Computed values

Q: What does optB88-vdW on rev-vdW-DF2 geometries give for an ordered monolayer of the sulfonic acid C18H38O3S (R-SO3H → RSO3* + ½ H2, R = octadecyl) on bare Co(0001) (3.17 molecules per nm², 1 per cell) (remark: not checked against measurements; uncertain by about 0.2 μB)?
A: The adsorbate-induced shift in the spin moment of the FM slab is 0.0 μB per molecule.